Computed values

Crystal & Symmetry & System & Theory & Remark & Highest stable charge [e] & Lowest stable charge [e] \\
\hline
zinc-blende GeSi & #216 & B$_{\mathrm{Ge}}$ & hybrid DFT (HSE06) & not checked against measurements & 0.00 & -1 \\
tetragonal BaTiO3 & P4mm & Cl on O's site, on the 1b site with 2 Ti neighbours at a mean 2.05 Å & r2SCAN with HSE06 band edges & the perfect host is probably unstable at 0 K; a further charge may be stable; this method missed its lab check & 1 & 0.00 \\